Calculated properties

According to rev-vdW-DF2, NbBr5 adsorbed on Si-terminated NbSi2(10-12) precovered with 16.9 Nb per nm² (1.53 nm² cell) (remark: the surface itself rearranges; a bond is so stretched that an adsorbate may be little more than its pieces; the layer rearranges into a lower form than its reference; an adsorbed state may be short-lived; it may split as it lands; the layer is metastable) has a shortest bond from adsorbate Nb to surface Nb of 2.64 Å, a shortest bond from adsorbate Br to surface Nb of 2.57 Å and a longest Nb-Br bond length within the adsorbate of 2.65 Å.